Computed values

* Na3OsO4 (space group Cmmm): r2SCAN site magnetic moment (max.) 0.42 μ_B, magnetic polarization J 0.13 T, magnitude of the spin polarization at the Fermi level 100 %, E(lowest non-FM order) − E(FM) 10 meV per magnetic atom
* Li2CN2 (space group I4/mmm): r2SCAN bulk modulus K 53 GPa
* cubic perovskite AgNiF3 (space group Pm-3m), start: HSE06: DFT (HSE06) HSE06 starting-point band gap for G0W0 3.62 eV
* CaMg2Bi2 (space group P-3m1): r²SCANh theoretical E_g^dir 1.49 eV, bandgap calculated with spin–orbit coupling (SOC) 0.87 eV, density 5.61 g/cc, energy above the convex hull of competing phases -93 meV atom⁻¹ [expt.: density = 5.8 g/cm³ (Al2CaSi2 type, direct density measurement)]
* Mn2FeOF5 (space group Pmn2_1): r²SCAN+U V/N 12.3 Å³/atom
* AgNiCl3 (space group R3c): r²SCAN+U V/N 20.1 Å³/atom
* ZnMnFe4O8 (space group F-43m): DFT (r²SCAN) band gap of the r2SCAN starting point for G0W0 0.46 eV
* CsCdScS3 (space group R3m): HSE06 theoretical bandgap energy 2.76 eV
* Cs3TlBr4 (space group I4_1/amd): r²SCAN+rVV10 V/N 36.6 Å³/atom
* BaZn2Sb2 (space group Pnma): PBE density 5.96 g/cc, energy above the convex hull of competing phases -48 meV atom⁻¹, cohesive energy of the solid 2.44 eV per atom, DOS(E_F) 0.04 per eV per atom
* Na2PbGe2O7 (space group C2/c): r2SCAN density 5.43 g/cc, cohesive energy of the solid 4.39 eV per atom
* TaNiOs2 (space group C2/m): r2SCAN V/N 14.0 Å³/atom
* Li4CaZnFe4O10 (space group P1): r2SCAN formation energy per atom -1.98 eV per atom
* V2As (space group Pmmn): r2SCAN density 6.77 g/cc, energy above the convex hull of competing phases 0 meV atom⁻¹, cohesive energy of the solid 4.64 eV per atom, DOS(E_F) 0.50 per eV per atom [expt.: V2As (phase not stated): density = 6.39 g/cm³]
* Fe3S2Br5 (space group Imm2): r²SCAN+U+rVV10 site magnetic moment (max.) 3.73 μ_B, magnetic polarization J 0.00 T, E(lowest non-FM order) − E(FM) -162 meV per magnetic atom
* V2O3(OH)2 (space group C2/m): r²SCAN+U+rVV10 (remark: the magnetic order is undecided) site magnetic moment (max.) 0.79 μ_B, magnetic polarization J 0.27 T, E(lowest non-FM order) − E(FM) 1 meV per magnetic atom
* Lu3SeSF5 (space group R3m): HSE06 theoretical E_g^dir 3.33 eV
* V2Ni7Rh (space group Pm): PBE magnetic moment 0.00 μ_B/atom
* EuPt4In (space group F-43m): r2SCAN site magnetic moment (max.) 6.67 μ_B, magnetic polarization J 0.70 T, magnitude of the spin polarization at the Fermi level 52 %, E(lowest non-FM order) − E(FM) 10 meV per magnetic atom
* Mg2Cd2SeS3 (space group P-4m2): r²SCAN+rVV10 density 3.80 g/cc, energy above the convex hull of competing phases 38 meV atom⁻¹, cohesive energy of the solid 3.47 eV per atom
* HoAu3 (space group Pmmn): PBE modulus of elasticity in shear 29.3 GPa, Young's modulus (Y) 81 GPa
* GdAuPb (space group F-43m): r2SCAN theoretical bandgap energy 0.00 eV
* CsAgCl2 (space group C2/c): r²SCAN+rVV10 magnetic moment 0.00 μ_B/atom
* Na2AcCmTe4 (space group I-4m2): r2SCAN V/N 35.1 Å³/atom